DFT results

Calculations on a dilute solid solution of aluminum in Hf3SiC (Cmcm, No. 63) with r²SCAN yield a solution enthalpy ΔH_sol of aluminum of -0.20 eV, an aluminum solution energy E_sol at saturation of 0.31 eV and an Al impurity relaxation volume Ω_rel of 3.6 Å^3.
With HSE, we obtain for CuHgInTe3 (Cc) (carriers: holes) a HSE06 hole effective mass along the lightest direction of 0.25 m_0, a m_h* in the heaviest direction (HSE06) of 0.62 m_0, an assured HSE06 hole DOS effective mass of 0.38 m_0, a hole Fermi surface complexity factor (HSE06) of 1.0, an assured hole Fermi surface complexity factor (HSE06) of 1.0 and a min[E_VB1(k) − E_VB2(k)] for the top two valence bands near the VBM (HSE06) of 0.05 eV.
Calculations on the (110) surface of Nb3Mo (Fm-3m) with r²SCAN yield a surface formation energy of 2.4 J/m^2.
With r2SCAN+rVV10, we obtain for Ca6Sn2O (Fm-3m, No. 225) a bulk modulus K of 45 GPa.